{"formula": "monoclinic FeVO(AsO4)", "sg": "C2/c, monoclinic", "xc": "r²SCAN+U", "E_f [eV/atom]": -1.83}
{"formula": "monoclinic As2SeS2", "sg": "Cc, monoclinic", "xc": "r²SCAN+rVV10", "E_f [eV/atom]": -0.12}
{"formula": "monoclinic Cs3Sb7", "sg": "P2_1, monoclinic", "xc": "r²SCAN+rVV10", "E_f [eV/atom]": -0.34}
{"formula": "NaMnGa2O5", "sg": "C2/m", "xc": "r²SCAN+U", "E_f [eV/atom]": -2.10}
{"formula": "Na5Mo3S8", "sg": "R3m", "xc": "r2SCAN", "E_f [eV/atom]": -1.04}
{"formula": "BaTiO3", "sg": "I-43m", "xc": "r2SCAN", "E_f [eV/atom]": -3.40, "measured": "BaTiO3 (P4mm): formation enthalpy = -1659.8 kJ/mol (298 K)"}
{"formula": "dolomite-type MnSn(BO3)2", "xc": "PBE+U", "E_f [eV/atom]": -2.40}
{"formula": "monoclinic Ca3Co2O6", "sg": "C2/c, monoclinic", "xc": "r²SCAN+U", "E_f [eV/atom]": -2.36}
{"formula": "orthorhombic ordered HgI1.5Br0.5", "sg": "Pmm2, orthorhombic", "xc": "r²SCAN+D3", "E_f [eV/atom]": -0.38}
{"formula": "rhombohedral EuSiF6", "sg": "R-3m, rhombohedral", "xc": "r²SCAN+rVV10", "E_f [eV/atom]": -3.80}
{"formula": "hexagonal Be5NiN3", "sg": "P-6m2, hexagonal", "xc": "r2SCAN", "E_f [eV/atom]": -0.82}
{"formula": "cubic selenium", "sg": "Pm-3m, cubic", "xc": "r²SCAN+D3", "E_f [eV/atom]": 0.22, "measured": "Se (amorphous, vitreous): formation enthalpy = 5 kJ/mol (298 K)"}
{"formula": "orthorhombic ZrIrSi", "sg": "Pnma, orthorhombic", "xc": "r2SCAN", "E_f [eV/atom]": -1.20}
{"formula": "tetragonal Hf2CN", "sg": "I4_1/amd, tetragonal", "xc": "r2SCAN", "E_f [eV/atom]": -1.57}
{"formula": "huntite-type erbium aluminum borate", "xc": "PBE", "E_f [eV/atom]": -2.81}
{"formula": "GdYbO2F", "sg": "P-3m1", "xc": "r2SCAN", "E_f [eV/atom]": -3.65}
{"formula": "K2Li(BH4)(B12H12)", "sg": "P1", "case": "no spin", "xc": "r2SCAN", "E_f [eV/atom]": -0.38}
{"formula": "rhombohedral KMgBr3", "sg": "R3m, rhombohedral", "xc": "HSE06", "E_f [eV/atom]": -1.67}
{"formula": "monoclinic Ni2FeSe2", "sg": "C2, monoclinic", "xc": "r2SCAN", "E_f [eV/atom]": -0.21}
{"formula": "monoclinic Li7BeB3N6", "sg": "C2, monoclinic", "xc": "r²SCAN+rVV10", "E_f [eV/atom]": -0.96}
{"formula": "orthorhombic copper germanium selenide", "xc": "r²SCAN+rVV10", "E_f [eV/atom]": -0.28, "measured": "formation enthalpy = -174.5 kJ/mol (298 K, EMF)"}
{"formula": "trigonal Mg3FeO4(OH)", "sg": "P-3m1, trigonal", "xc": "r²SCAN+rVV10", "E_f [eV/atom]": -2.37}
{"formula": "rhombohedral manganese(II) oxide", "sg": "R-3m, rhombohedral", "xc": "r²SCAN+U", "E_f [eV/atom]": -1.93, "measured": "MnO (cubic, Fm-3m): formation enthalpy = -385 kJ/mol (298 K)"}
{"formula": "orthorhombic LaScOSe2", "sg": "Pnma, orthorhombic", "xc": "r²SCAN+rVV10", "E_f [eV/atom]": -2.78}